First-principles data

PrOs2Si2 (praseodymium osmium silicide) (space group I4/mmm, #139); DFT-r2SCAN; λ at the reflectance dip 400 nm; reflectivity at the dip wavelength 32 %